First-principles data

* an O vacancy with added N near the interface of amorphous Al2O3 on amorphous InGaZnO4, 1.5 Å into the amorphous InGaZnO4 from interface 1: HSE (remark: one site in one model; the glass itself may hold the carrier; a nearby site is lower; a lower state of another sort isn't counted; this method missed its lab check) transition level above valence band of amorphous InGaZnO4 (+3/+2) 1.65 eV
* interstitial H in amorphous In-Zn oxide (In:Zn = 1:2), 156-atom sample no. 3: HSE (remark: a learned potential made the glass; not checked against measurements; the RPA puts such levels lower in energy) transition level below conduction band (+1/-1, between each charge's most stable site, counting only the hydride at -1) -1.08 eV, transition level below conduction band (+1/-1, between each charge's most stable site) -0.65 eV